Calculated properties

rMS-RPBEl run on triclinic C₁₁H₂₀N₂O₃ in P1 (remark: doubtful) finished: hole effective mass (harmonic mean over directions) = 4.478 mₑ
rVV10 run on POF in P21 (remark: doubtful) finished: hole effective mass (harmonic mean over directions) = 1.164 mₑ
r2SCAN+rVV10 run on monoclinic C₁₀H₄Br₂N₄S₄ in P2₁/c finished: hole effective mass (harmonic mean over directions) = 1.125 mₑ
r2SCAN+D3(BJ) run on triclinic C₂H₁₄F₄O₅SeZr in P1̄ (remark: doubtful) finished: hole effective mass (harmonic mean over directions) = 6.988 mₑ
rVV10 run on triclinic C₈H₈OSe₂ in P1̄, P = 0.5 GPa (remark: doubtful: the cell isn't fully relaxed) finished: hole effective mass (harmonic mean over directions) = 2.184 mₑ
mBJ run on Ba2ScNbO6 in Amm2 finished: hole effective mass (harmonic mean over directions) = 1.957 mₑ
rev-vdW-DF2 run on monoclinic La₄SiGeBr₄ in P2/m, applied [100]–[010] shear of +3.6% (remark: doubtful: the gap is so narrow that the bands may be inverted) finished: hole effective mass (harmonic mean over directions) = 0.835 mₑ
rVV10 run on C10H6B2F4N4 in C2/m, at 2 GPa (remark: doubtful) finished: hole effective mass (harmonic mean over directions) = 2.421 mₑ
DFT (LDA) run on triclinic C₃₄H₅₄Te₂ in P1̄ finished: hole effective mass (harmonic mean over directions) = 1.892 mₑ
rVV10 run on hexagonal FeN₃O₃Br in P6₃mc, P = 3 GPa (remark: doubtful) finished: hole effective mass (harmonic mean over directions) = 2.288 mₑ
rMS-RPBEl run on C9Fe3O9Te2 in P-1, at 1 GPa (remark: doubtful) finished: hole effective mass (harmonic mean over directions) = 4.703 mₑ
LDA (VWN) run on rhombohedral BaCaBiBr (barium calcium bismuth bromide) in R3̄m, -3% uniaxial deformation along [11̄00] finished: hole effective mass (harmonic mean over directions) = 1.164 mₑ
LAK run on orthorhombic BiNbO₄ (bismuth niobium oxide) in Cmc2₁, +2% uniaxial deformation along [010] finished: hole effective mass (harmonic mean over directions) = 1.530 mₑ
LAK run on monoclinic Pb₃Ge₅Se₂Te₆ in Cm, +0.5% uniaxial deformation along [100] (remark: doubtful) finished: hole effective mass (harmonic mean over directions) = 0.296 mₑ
r2SCAN+rVV10 run on tetragonal HgBr (mercury bromide) in I4/mmm finished: hole effective mass (harmonic mean over directions) = 0.707 mₑ
DFT-PBEsol run on monoclinic Cd₂Zr₃O₈ (cadmium zirconium oxide) in C2/m, (010) biaxial strain, ε = +0.5% (remark: doubtful) finished: hole effective mass (harmonic mean over directions) = 1.756 mₑ